compound, symmetry, case, theory, remark, result
trigonal MgCdMnO₃, "P3m1, #156", -, MACE-MPA-0 (machine-learned potential), -, C44 19.41 GPa
monoclinic HfGe₂TiO₈, "C2/m, #12", "+2% (010) biaxial strain, out-of-plane dimension fixed", DFT (PBEsol), -, effective mass of electrons 0.43 m_e
tetragonal Fe₄Co₃Ni, "P4/mmm, #123", -, DFT (PBE), -, ΔHf -0.03 eV atom⁻¹
monoclinic TaNbW₂, "P2/m, #10", +3% uniaxial strain parallel to [010], DFT (PBE), -, lattice constant a 2.776 Å; lattice constant b 4.708 Å; length of lattice vector c 5.322 Å; mass density 15.56 g cm⁻³; mean nearest-neighbour distance 2.772 Å; shortest Ta–neighbor distance in the first coordination shell 2.776 Å
M-type LuTaO4, C2/c, -1.5% biaxial strain in the (010) plane, CHGNet 0.3.0 (machine-learned potential), -, strain energy 5.611 meV atom⁻¹; average in-plane stress (σxx + σyy)/2 (tensile > 0) -5.121 GPa
rhombohedral Nb₅V₂Ni₆, "R3̄m, #166", -, DFT (PBE), -, "computed band gap on the k-point mesh, which may exceed the true gap (0 if below 0.1 eV) 0.00 eV"
rhombohedral WMoZn₁₂, "R3̄m, #166", -, MACE-MPA-0 (machine-learned potential), without LO-TO splitting, highest-frequency Γ mode without LO–TO splitting 264 1/cm
hexagonal NbPCl, "P6̄m2, #187", in the NbPBr lattice, DFT (PBEsol), -, computed band gap Eg 0.00 eV